{"compound": "V2PtSi2", "space_group": "P4/mbm", "system": "(100) surface, 12.4 Å film", "method": "DFT-r2SCAN", "remark": "doubtful", "average nearest-neighbor distance ⟨dNN⟩ [Å]": 2.417, "z_max − z_min of the slab's atomic positions [Å]": 11.37, "separation of the closest pair of atoms [Å]": 2.302}
{"compound": "Ru2Ni", "space_group": "Cmcm", "system": "Au substituting for Ni, 1 in 12", "method": "DFT-r2SCAN", "density of states N(E) averaged over approximately EF ± 0.4 eV [states/eV per atom]": 1.077}
{"compound": "Cd2ZnS2Te", "space_group": "P3m1", "system": "(11-20) surface, 4.1 Å film", "method": "DFT-r2SCAN", "valence band maximum below the vacuum level [eV]": 6.05}
{"compound": "Pb2Sn2Se2STe", "space_group": "Amm2", "method": "r²SCAN+rVV10+SOC", "remark": "doubtful: the cell and its end members may not have kept one structure", "alloy formation enthalpy from the Amm2 parent compounds Pb2Sn2S3Te and Pb2Sn2Se3Te [meV/atom]": 5.253}